crystal; space group; case; method; remark; result
abstraction reaction RuH₂(PF₃)₄ + NH₂ → RuH(PF₃)₄ + NH₃ in the gas phase; -; -; ωB97X-D3(BJ); -; "Ru-H distance (reacting bond in the first reactant) 1.63 Å; Ru-H Mayer bond order (reacting bond in the first reactant) 0.80; Hirshfeld charge on the Ru in the first reactant -0.03 e"
pristine (1̄11) facet of monoclinic-phase ZrO₂; -; ordered monolayer of the alcohol C4H10O (R-OH → RO* + H*, R = butyl, H* on a surface anion), molecular coverage 2.25 nm⁻², 1 per periodic cell; rev-vdW-DF2; "this kind of calculation missed its lab check; such changes were mostly too negative"; change in work function on coating (the step in the vacuum level, with no band bending) -0.81 eV
zircon-type HfSiO₄; -; Au interstitial; DD-RSH-CAM; this charge state isn't settled; "distance from the Au atom to its nearest neighbour, Si (charge -2) 2.26 Å; distance from the Au atom to its nearest neighbour, Si (charge -3) 2.36 Å; distance from the Au atom to its nearest neighbour, Si (charge -4) 2.36 Å; distance from the Au atom to its nearest neighbour, Si (charge -5) 2.36 Å"
isolated Co_ad on Au(111) (biaxial tension, ε = 3%); -; -; transition-state theory on PBEsol with r2SCAN+rVV10's prefactor; "not checked against measurements; the prefactor is assumed, and may be tenfold off"; "rate per path of exchange with a surface atom (25 °C) 1e+07 s⁻¹; rate per path of exchange with a surface atom (100 °C) 1.3e+08 s⁻¹; rate per path of exchange with a surface atom (250 °C) 2.4e+09 s⁻¹; rate per path of exchange with a surface atom (400 °C) 1.2e+10 s⁻¹"
AlN; -; Al-on-N antisite defect, total magnetic moment 2 μB for q = 0 and 1 μB for q = -1; DD-r2SCAN; such values missed their lab check; "emission width at 0 K (electron capture at charge 0) 0.49 eV; emission width at 0 K (hole capture at charge -1) 0.50 eV"
(101̄0) surface of fluorinated wurtzite-type ZnO, 11.9 F atoms/nm²; -; "ligand transfer F* + AlCl(CH3)2 → Cl* + AlF(CH3)2, which hands Cl to a top Zn atom (originally bonded to 4 F and 1 O; already with 1 Cl in place of as many F), cell area 1.34 nm²"; RPBE//r2SCAN+rVV10; "r2SCAN+rVV10 missed its lab check on barriers; a higher saddle may lie on the way; a lower path may exist; a more strongly bound state lies off this path; the surface is metastable, as it has a lower form"; overall barrier (largest rise from any state to a later one, desorption included) 0.30 eV
m-HfO₂; -; La-on-Hf substitution complexed with a La-on-Hf substitution, charge -1, spin 1/2, about C1 symmetry, nucleus: La with 7 O at 2.24 to 2.44 Å, part of the defect, 4.36 Å from the atom with the most spin; DD-PBE0 on HSE06 geometries; "this charge is never the stable one; the isotropic part lacks core polarization"; "isotropic ¹³⁹La hyperfine coupling a 9.02 MHz; axial ¹³⁹La hyperfine coupling b (A∥ = a + 2b) 3.20 MHz"
bixbyite In₂O₃; Ia3̄, No. 206; N-on-O substitution complexed with a Mg-on-In substitution, charge +1, spin 1/2, on the In site with 6 O at a mean 2.19 Å, about C1 symmetry, nucleus: O with 1 Mg at 2.03 Å and 3 In at 2.13 to 2.23 Å, 3.16 Å from the atom with the most spin; r2SCAN on HSE06 geometries; -; "quadrupole coupling eQVzz/h of ¹⁷O 3.32 MHz; net spin on the atom (in its Voronoi cell) 0.023 electrons"
gas-phase dissociative ionization e⁻ + YCl2(OiPr) → YCl(OiPr)⁺ + Cl + 2 e⁻; -; -; CCSD(T)//ωB97X-D3(BJ); not checked against measurements; thermochemical threshold energy at 0 K 11.23 eV
NbAs; I41md; free-standing 4.12 nm thick (001) film, 28 atomic layers, unlike faces with the top one Nb-terminated; RPBE on rescaled r2SCAN geometries; not checked against measurements; "excess energy over the bulk crystal (0 K) 0.093 eV/atom; excess energy per nominal surface area (0 K) 1.71 J/m²"
clean rutile GeO₂(110) slab; -; ordered monolayer of C6H6O (R-OH → RO* + H*, R = phenyl, H* on a surface anion), molecular coverage 2.8 nm⁻², 1 per periodic cell; rev-vdW-DF2; "not checked against measurements; sensitive to the slab's thickness"; "reaction energy per molecule (from the uncoated surface and the gas, negative if favourable) -1.73 eV; reaction energy per area (from the uncoated surface and the gas, negative if favourable) -4.8 eV/nm²"
COOH bound to the Si-terminated (210) face of HfSi (unit cell with b < c < a); -; -; r2SCAN+rVV10//rev-vdW-DF2; the same calculation in rev-vdW-DF2 missed its lab check; formation energy (against H2O(g), CH4(g) and H2(g)) 1.25 eV
β-phase Si₃N₄(0001) at coverages of 6.0 NH₂ nm⁻² and 6.0 NH nm⁻²; -; "reaction N-Al(NH2)(OiPr)* + NH3 → N-Al(NH2)2* + iPrOH (co-reactant's ligand exchange; following N-H* + AlMe2(OiPr) → N-AlMe(OiPr)* + CH4 and then N-AlMe(OiPr)* + NH3 → N-Al(NH2)(OiPr)* + CH4; the grafted Al is bonded to one N and two NH2 of the surface), simulation cell of area 1.50 nm²"; r2SCAN+rVV10; -; "highest occupied level of the slab (before the step, relative to vacuum) -4.48 eV; lowest unoccupied level of the slab (before the step, relative to vacuum) -0.71 eV; highest occupied level of the slab (after the step, with any gaseous product gone, relative to vacuum) -4.30 eV; lowest unoccupied level of the slab (after the step, with any gaseous product gone, relative to vacuum) -0.74 eV"
alpha-Al2O3; R-3c; Pt on Al's site, charge -1, spin 1, about C3 symmetry, nucleus: O with 4 Al at 1.85 to 1.99 Å, 4.8 Å from the atom with the most spin, mean of 3 alike; r2SCAN on HSE06 geometries; in a test radical the isotropic part was over 25% off the all-electron value; "isotropic ¹⁷O hyperfine coupling a -1.95 MHz; axial ¹⁷O hyperfine coupling b (A∥ = a + 2b) -0.52 MHz"
amorphous InZnO_x (In/Zn = 1/2); -; "Zn atom (bonded to 4 O; to 5 O without the defect; 2.42 Å from the defect) at an O vacancy (charge 0; the missing O was bonded to 3 In and 2 Zn; nearest metals Zn at 1.6 Å, In at 1.9 Å, In at 2.4 Å, Zn at 2.4 Å and In at 2.7 Å)"; HSE06 on r2SCAN geometries; "such values missed their lab check; a learned potential made the glass; includes a lasting rearrangement of the glass"; quadrupole coupling C_Q of ⁶⁷Zn 18.1 MHz
cleavage of the Ga–O bond in the Ga(OH)₂(H₂O)–OZn(OH)(H₂O)₂ cluster (a model of In, Ga, Zn or Sn oxide, e.g. IGZO or ITO) by aqueous H₃PO₄; -; direct mechanism with no adduct intermediate, 3 additional explicit waters, etchant concentration 1 mol/L; LC-ωPBE-D3(BJ)/SMD//B3LYP-D4; "this method missed its lab check; the change with temperature is unreliable; another path, with a much lower barrier, may be taken instead; the metal has fewer neighbors than in many solids, so may react far more easily than its film; the metal may hold too few waters; ωB97M-V's barriers on metals are below measured ones; forms with a further bridge, which can be much lower, were left out"; "log10 of the Eyring rate per bond in s⁻¹ (80 °C, 1 mol/L of etchant) 6.7; log10 of the Eyring rate per bond in s⁻¹ (160 °C, 1 mol/L of etchant) 7.8"
gaseous SiMe2(NEt2); -; name: (diethylamido)dimethylsilicon; binary-encounter-Bethe (BEB) theory on G0W0 levels//ωB97X-D3(BJ); not checked against measurements; "electron-impact ionization rate coefficient (Maxwellian electrons, kT = 2 eV) 1.1e-15 m³/s; electron-impact ionization rate coefficient (Maxwellian electrons, kT = 3 eV) 6.6e-15 m³/s; electron-impact ionization rate coefficient (Maxwellian electrons, kT = 5 eV) 3.7e-14 m³/s; electron-impact ionization rate coefficient (Maxwellian electrons, kT = 10 eV) 1.8e-13 m³/s"
amorphous InZnO_x (In/Zn = 1/5); -; "Zn atom (with a share of the trapped electrons; neighbours O at 1.93, 2.05 and 2.25 Å; nearest metal Zn at 2.44 Å; 1.53 Å from the defect) at an O vacancy (charge 0; the missing O was bonded to 1 In and 3 Zn; nearest metals Zn at 1.5 Å, Zn at 2.0 Å, Zn at 2.4 Å, In at 2.5 Å and Zn at 3.1 Å)"; LAK on r2SCAN geometries; "such values missed their lab check; a learned potential made the glass; the sign means little, as η is near 1"; "quadrupole coupling C_Q of ⁶⁷Zn 23.7 MHz; field-gradient asymmetry η 0.99"
single Pd adatom at a densely packed step edge of V(110); -; -; transition-state theory on PBEsol; the same calculation in r2SCAN+rVV10 missed its lab check on barriers; "rate per path of hopping on the terrace (25 °C) 2.4e+06 s⁻¹; rate per path of hopping on the terrace (100 °C) 3.6e+07 s⁻¹; rate per path of hopping on the terrace (250 °C) 7.8e+08 s⁻¹; rate per path of hopping on the terrace (400 °C) 4.3e+09 s⁻¹"
reaction SiH₃Cl* → SiH₃* + Cl* on Si-terminated CoSi₂(111) precovered with 3.6 CO per nm²; -; A = 1.12 nm²; RPBE//rev-vdW-DF2; not checked against measurements; reaction energy (each species adsorbed separately) -0.19 eV
reaction AlH(N(CH3)2)* → AlH* + N(CH3)2* on Al/Cu-terminated η2-CuAl(001) (axes b < c < a); -; -; harmonic transition-state theory on r2SCAN+rVV10//rev-vdW-DF2; the same calculation in rev-vdW-DF2 missed its lab check on barriers; "log10 of the forward rate constant in s⁻¹ (200 °C) 1.0; log10 of the forward rate constant in s⁻¹ (300 °C) 3.1; log10 of the forward rate constant in s⁻¹ (400 °C) 4.5; log10 of the backward rate constant in s⁻¹ (300 °C, per site at unit coverages) 7.3"
MgAl₂O₄ spinel; Fd3̄m, No. 227; Si interstitial; HSE06; "a lower state may be missing; this method missed its lab check"; lowest stable charge -2 e
Rh; Fm-3m; randomly placed Br atoms on Rh sites, 5.8 per 100 lattice sites; PBEsol; -; "typical distance from Br to the nearest Br 3.39 Å; typical distance from Br to the nearest Rh 2.53 Å; typical distance from Rh to the nearest Rh 2.63 Å"
Si₃N₄/Al₀.₂₅Ga₀.₇₅N (polar faces); -; "Al atom (bonded to 3 N at 1.85 to 1.89 Å; 2.0 Å from the defect's centre; 5.8 Å into the Al0.25Ga0.75N from the interface at the metal face (0001) of Al0.25Ga0.75N) at an N vacancy (charge +1; 5.8 Å into the Al0.25Ga0.75N from the interface at the N face (000-1) of Al0.25Ga0.75N) in a stack"; HSE06; one small model of the interface; intrinsic-atomic-orbital (IAO) charge of Al (ground state) 0.95 e
tetragonal Mo₅Si₃; I4/mcm, No. 140; W₅Si₃-type phase, stretched in the [001] direction under uniaxial stress conditions; r²SCAN; -; "transverse strain (perpendicular to the load and to [100], at 1% tensile strain) -0.2 %; transverse strain (perpendicular to the load and to [100], at 2.5% tensile strain) -0.6 %; transverse strain (perpendicular to the load and to [100], at 5% tensile strain) -1.1 %; transverse strain (perpendicular to the load and to [100], at 7.5% tensile strain) -1.6 %"
tetragonal Ti₂N; P4₂/mnm, No. 136; P at a vacancy trap on the Ti sublattice, P at Ti vacancy, 5 Ti and 1 N neighbours, host N displaced off lattice sites, vacancy formation included, P2 gas and elemental Ti references; r²SCAN; not checked against measurements; "solution energy (without zero-point energy) 2.11 eV; solution energy (with zero-point energy) 2.14 eV"
the gas-phase ligand exchange RhCl3 + SiH(CH3)3 → RhHCl2 + SiCl(CH3)3; -; -; PW6B95-D3(BJ)//ωB97X-D3(BJ); "not checked against measurements; a ground state's spin is unsure"; reaction enthalpy at 298 K -129.8 kJ/mol
amorphous indium gallium zinc oxide with an atomic ratio of In:Ga:Zn = 3:2:1; -; "In atom (bonded to 6 O and 1 H; to 6 O without the defect; 2.37 Å from the defect) at an O vacancy holding one H (charge -1; as H on metal; the missing O was bonded to 2 In and 1 Ga; nearest metals Ga at 1.7 Å, In at 1.8 Å, In at 2.2 Å, Ga at 3.1 Å and Ga at 3.4 Å)"; LAK on r2SCAN geometries; "such values missed their lab check, which had only other elements; a learned potential made the glass; it may ionize in a larger cell; metals trap two of the electrons, and in HSE06 such forms are almost never as stable as charge +1"; quadrupole coupling C_Q of ¹¹⁵In -297 MHz
amorphous In-Ga-Zn oxide (In:Ga:Zn = 2:1:3); -; "Zn atom (bonded to 5 O; 3.46 Å from the defect) at an O vacancy (charge 0; the missing O was bonded to 2 In and 1 Zn; nearest metals Zn at 1.3 Å, In at 2.1 Å, In at 2.2 Å, Ga at 2.9 Å and Ga at 3.0 Å)"; HSE06 on r2SCAN geometries; "such values missed their lab check; a learned potential made the glass"; quadrupole coupling C_Q of ⁶⁷Zn 17.4 MHz
S-doped GaSb (F-43m, 6.25% of Sb sites substituted, 1.1×10²¹ cm⁻³); -; non-SOC calculation, ordered array of charge-neutral dopants, undoped r2SCAN+rVV10 cell parameters; r²SCAN; "the same calculation in HSE06 missed its lab check; the Fermi level is uncertain; the sampled k-points may miss some valleys"; "Fermi level above the valence band edge 1.027 eV; rise of the absorption edge 0.576 eV"
TaF₅ on Al-terminated Al₃Ta(110) with 5.0 preadsorbed C₂H₅ per nm²; -; A = 1.4 nm²; r2SCAN+rVV10//rev-vdW-DF2; "the same calculation in rev-vdW-DF2 missed its lab check on clean surfaces; the layer rearranges into a higher form than its reference, and a lower one may exist"; "adsorption energy (negative if bound) -1.21 eV; change in adsorption energy from the clean surface (positive if weaker) 1.36 eV"
cubic InAl₃As₄; P4̄3m, No. 215; F-on-As substitution, atomically ordered alloy; HSE06; a charge may not be stable; "transition level above valence band (0/-2) 1.97 eV; transition level below conduction band (0/-2) 0.18 eV"